When the initial uptake of MoO2Cl2 after the inhibitor (dimethylamino)trimethylsilane (100 Pa; a layer with a one-molecule gap in each cell wherever it stays) on pristine W(110) compared to a-HfO₂ with a surface OH density of 6.7 per nm² (precursor pressure of 10 Pa) is calculated with transition-state theory on rev-vdW-DF2//r2SCAN+rVV10 (no better than guessing on published processes) (remark: this method missed its lab check on sticking probabilities; first steps on ideal surfaces, not a film's selectivity; one patch of a glass that a learned potential made; this approach missed its lab check on selectivity; uptake on W(110) may be too high), the log10 of the uptake rate on W(110) over that on HfO2 (250 °C) is 0.6.